Q: What does PBEsol+D3(BJ) give for C substituting for N in willemite-II silicon nitride (1 out of 16) (remark: doubtful: it includes the strain energy of another functional's geometry)?
A: The substitutional energy is 3.87 eV.

Q: What does RPBE give for Mo substituting for Co in Ir2Co3Cr3 in P-6m2, no. 187 (1 out of 9) (remark: doubtful: it includes the strain energy of another functional's geometry)?
A: The substitutional energy is 0.04 eV.

Task: estimate the DFT (PBEsol) result for Ni substituting for Co in YCoGa5 in P4/mmm (1 in 4) (remark: doubtful: it includes the strain energy of another functional's geometry).
Answer: substitutional energy 0.06 eV

Task: estimate the r2SCAN meta-GGA result for La substituting for Na in Cu2Na in Fd-3m, no. 227 (1 out of 8).
Answer: substitutional energy -0.75 eV

Q: What does MACE-MPA-0 (machine-learned potential) give for Sb substituting for Si (next to 4 Pd and 4 Pt) in Pd2Pt2GeSi in Cm, no. 8 (1 out of 6) (remark: doubtful)?
A: The substitutional energy is 1.57 eV.

Task: estimate the DFT (PBE) result for Sn substituting for Ge (site 5 of 9) in Ge3Si in P3m1 (1 in 27) (remark: doubtful: it includes the strain energy of another functional's geometry).
Answer: substitutional energy 0.34 eV

Task: estimate the revPBE result for Br substituting for Se (next to 3 Bi) in a sheet of Bi3SbSe3Te3 (1 out of 6) (remark: doubtful: it includes the strain energy of another functional's geometry).
Answer: substitutional energy 0.08 eV

Task: estimate the optB88-vdW result for Ta substituting for W in MoPt2-type Pt2W (1 out of 9) (remark: doubtful: it includes the strain energy of another functional's geometry).
Answer: substitutional energy -1.41 eV

Q: What does r²SCAN+rVV10 give for Nb substituting for Mo in MoW2S6 in P1, no. 1 (1 out of 4) (remark: doubtful: it includes the strain energy of another functional's geometry)?
A: The substitutional energy is -0.75 eV.

Task: estimate the r²SCAN+D3(BJ) result for P substituting for O (site 1 of 6) in GaAl3O6 in Cm (1 in 18) (remark: doubtful: it includes the strain energy of another functional's geometry).
Answer: substitutional energy 7.48 eV

Task: estimate the DFT (PBE) result for Au substituting for Ni in nickel disilicide in Fm-3m, no. 225 (1 out of 8).
Answer: substitutional energy 2.36 eV

Task: estimate the DFT (PBEsol) result for In substituting for Ga (6-fold site) in inverse spinel magnesium gallate in Imma, no. 74 (1 out of 8).
Answer: substitutional energy 1.27 eV

Q: What does DFT (PBE) give for Sb substituting for Ge in GeSiC2 in P-4m2, no. 115 (1 out of 8)?
A: The substitutional energy is 2.77 eV.

Task: estimate the DFT-LDA result for Zn substituting for Si (site 1 of 2) in PdPtSi2 in Pmn2_1, no. 31 (1 out of 16).
Answer: substitutional energy -0.23 eV

Task: estimate the revPBE+D3(BJ) result for Sn substituting for Cd (site 2 of 2) in MgCd2Zn3O6 in Cm (1 in 6) (remark: doubtful: it includes the strain energy of another functional's geometry).
Answer: substitutional energy -0.60 eV

Task: estimate the DFT (PBE) result for Ta substituting for W (site 3 of 3) in MoW3O12 in P4, no. 75 (1 out of 6) (remark: doubtful).
Answer: substitutional energy -0.51 eV

Task: estimate the r2SCAN meta-GGA result for Ag substituting for Na in K2NaAlF6 in Fm-3m (1 in 4).
Answer: substitutional energy 4.49 eV

Task: estimate the DFT (PBEsol) result for Sb substituting for vanadium in a sheet of vanadium diselenide (+1.6% in-plane biaxial strain, 1 in 12 substituted) (remark: not the ground state).
Answer: substitutional energy 2.39 eV

Q: What does DFT (PBE) give for Sn substituting for In (site 1 of 2) in In3Sc4N7 in C2/m, no. 12 (1 out of 6)?
A: The substitutional energy is 0.79 eV.

Q: What does MACE-MPA-0 (machine-learned potential) give for Sn substituting for In in GaInO3 II (1 out of 6)?
A: The substitutional energy is 0.15 eV.

Q: What does DFT (PBEsol) give for Bi substituting for Sn in SnGeO4 in P-42_1m, no. 113 (1 out of 4)?
A: The substitutional energy is 2.99 eV.

Task: estimate the DFT (PBE) result for Sn substituting for In in GaInN2 in P-4m2, no. 115 (ε_biaxial = -0.5%, strain plane (001) in the ordered-cell basis, doping level 1/8) (remark: doubtful: it includes the strain energy of another functional's geometry).
Answer: substitutional energy 0.50 eV

Task: estimate the PET-OMat-S (machine-learned potential) result for Pd substituting for Ru in NiRuSi4 in P4/mmm, no. 123 (1 out of 4).
Answer: substitutional energy 0.14 eV

Task: estimate the DFT (PBE) result for Hf substituting for Nb in CrW2NbP2 in P4mm, no. 99 (1 out of 4).
Answer: substitutional energy 0.04 eV

Q: What does MACE-MPA-0 (machine-learned potential) give for Sc substituting for Ta in TaSi3C4 in P3m1, no. 156 (1 out of 4)?
A: The substitutional energy is -0.35 eV.

Task: estimate the PET-OMat-S (machine-learned potential) result for Ga substituting for Sn in a sheet of tin diselenide (1 out of 12).
Answer: substitutional energy 0.40 eV

Q: What does LAK give for Nb substituting for Zr in ZrHf in P-6m2, no. 187 (-3% (0001) epitaxial strain, dopant fraction 1/18) (remark: doubtful: it includes the strain energy of another functional's geometry)?
A: The substitutional energy is 0.18 eV.

Task: estimate the DFT (PBEsol) result for Y substituting for Sr in SrPt2 in Fd-3m (1 in 8).
Answer: substitutional energy -0.64 eV

Task: estimate the MACE-MPA-0 (machine-learned potential) result for Cu substituting for Mg in MgCd3S4 in R3m (1 in 4).
Answer: substitutional energy 2.71 eV

Q: What does MACE-MPA-0 (machine-learned potential) give for Bi substituting for Pb in PbB2GeO6 in R-3, no. 148 (1 out of 4)?
A: The substitutional energy is 1.02 eV.

Task: estimate the PBE+D3(BJ) result for Si substituting for Ga (next to 4 As) in GaInPAs in P3m1, no. 156 (1 out of 9) (remark: doubtful: it includes the strain energy of another functional's geometry).
Answer: substitutional energy 1.23 eV

Task: estimate the optB88-vdW result for Zn substituting for Ga in InGaSe2 in R3m (1 in 7) (remark: doubtful: it includes the strain energy of another functional's geometry).
Answer: substitutional energy 0.51 eV